formula; case; theory; remark; average BEC of Ba along a [e]; ⟨Z*bb⟩ of Ba [e]; average dynamical effective charge of barium in the c direction [e]; average BEC of Hf along a [e]; ⟨Z*bb⟩ of Hf [e]; average dynamical effective charge of hafnium in the c direction [e]
Ruddlesden-Popper Ba4Hf3O10; (001) film at -2% biaxial strain, space group Cmce, the ideal Ruddlesden-Popper cell's axes a ≤ b; PBEsol on r2SCAN+rVV10 geometries; not checked against measurements; 2.69; 2.69; 2.86; 5.90; 5.90; 5.34